Crystal & Symmetry & Case & Theory & Remark & Result \\
\hline
Ti$_{2}$RuIrO$_{8}$ & Cmm2, #35 & - & DFT-LDA & - & density of states within about 0.4 eV of the Fermi level 0.464 states/eV per atom; largest spin moment on one atom 0.003 μB \\
La3Pt2 & R-3 & - & WC & - & density of states within about 0.4 eV of the Fermi level 0.987 states/eV per atom \\
Ti4Ni4GeSi3 & Pm & +2.25% shear strain between [010] and [001] & GGA-PBE & - & density of states within about 0.4 eV of the Fermi level 0.533 states/eV per atom \\
Si$_{6}$C$_{5}$Ge & P3m1, #156 & - & r2SCAN+rVV10 & - & density of states within about 0.4 eV of the Fermi level 0.127 states/eV per atom \\
LiFeS2 & C2/m & +3% biaxial strain in the (001) plane & GGA-PBEsol & doubtful & density of states within about 0.4 eV of the Fermi level 0.722 states/eV per atom; energy relative to the unstrained cell 15.91 meV/atom \\
HfNb$_{3}$N$_{4}$ & C2/c, #15 & - & r2SCAN+rVV10 & - & density of states within about 0.4 eV of the Fermi level 0.294 states/eV per atom \\
V$_{3}$S$_{4}$ & P6$_{3}$/m, #176 & uniaxial strain ε = +0.8% along [11$\bar{2}$0] & GGA-PBE & - & density of states within about 0.4 eV of the Fermi level 0.609 states/eV per atom; energy relative to the unstrained cell 0.365 meV/atom; uniaxial stress, positive in tension 0.895 GPa \\
Ba$_{4}$Co$_{2}$P$_{3}$Cl$_{3}$ & C2/m, #12 & - & GGA-PBEsol & - & density of states within about 0.4 eV of the Fermi level 0.569 states/eV per atom; spin polarisation near the Fermi level -53.77 %; largest spin moment on one atom 1.287 μB \\
Sn$_{4}$PtTe$_{10}$ & P$\bar{3}$m1, #164 & external pressure of 2 GPa & rev-vdW-DF2 & - & density of states within about 0.4 eV of the Fermi level 0.533 states/eV per atom \\
RhCo$_{3}$Ni$_{4}$Al$_{8}$ & P4/mmm, #123 & [110], [001] shear strain component = +2.25% & DFT-LDA & - & density of states within about 0.4 eV of the Fermi level 0.503 states/eV per atom; energy relative to the unstrained cell 2.568 meV/atom; shear stress 3.185 GPa \\
CoZnS2 & Cm & - & DFT-LDA & - & density of states within about 0.4 eV of the Fermi level 0.731 states/eV per atom; largest spin moment on one atom 1.438 μB \\
Ta$_{2}$NbAl$_{9}$ & Fmmm, #69 & +1.6% strain along [001], no Poisson relaxation & GGA-PBE & - & density of states within about 0.4 eV of the Fermi level 0.187 states/eV per atom; energy relative to the unstrained cell 3.633 meV/atom; uniaxial stress, positive in tension 4.556 GPa \\
Ti3ReS8 & #187 & at 0.5 GPa & GFN1-xTB (tight binding) & doubtful: it relaxed to a cell whose proportions differ from the given one's by over 8% & density of states within about 0.4 eV of the Fermi level 0.659 states/eV per atom \\
TaNbCN & R$\bar{3}$m, #166 & ordered R$\bar{3}$m structure with 38% unlike-atom pairs & DFT-LDA & - & density of states within about 0.4 eV of the Fermi level 0.309 states/eV per atom \\
ordered W$_{0.5}$Mo$_{0.5}$B$_{2}$ & P6$_{3}$mc, #186 & - & GGA-PBE & - & density of states within about 0.4 eV of the Fermi level 0.289 states/eV per atom \\
ScB$_{2}$Sb$_{3}$ & P$\bar{6}$m2, #187 & - & LAK & - & density of states within about 0.4 eV of the Fermi level 0.404 states/eV per atom \\